Computed values

CrK2O3 [Cmcm, #63] was studied in r²SCAN, where its energy above competing phases equals 59 meV/atom. Within r²SCAN, V2ReO6 [P42/mnm] is found to have an energy above competing phases of 15 meV/atom and a states at Fermi level of 0.34 per eV per atom.